Calculations on YAlSi$_2$O$_7$ (C2/m) with PBE (remark: without LO-TO splitting) yield a maximum zone-center phonon frequency (no LO-TO splitting) of 999 cm-1.

With vdW-DF2, we obtain for Mg$_2$Zn$_3$O$_5$ (R3m) (at 6 GPa) a harmonic mean of the directional hole effective masses of 0.868 m₀.